First-principles data

crystal  system  method  remark  calculated average majority-spin Ti d-level energy in the gap above the valence-band edge [eV]  calculated bottom of the Ti d level in the majority-spin channel within the bandgap, relative to the valence band maximum [eV]  calculated E_top of the majority-spin Ti d gap level − E_VBM [eV]  filling of the majority-spin titanium d level in the gap [%]  localisation on the Ti atom of the majority-spin in-gap Ti d band [%]
GaN (P63mc) with Ti on 2.78% of the Ga sites (1.2×10²¹ cm⁻³)  periodic array of neutral dopants, at the undoped r2SCAN lattice, site symmetry m, no spin-orbit coupling  HSE06 on r²SCAN geometries  not checked against measurements; another form is close in energy, and other methods may prefer it  2.49  2.45  2.55  100  82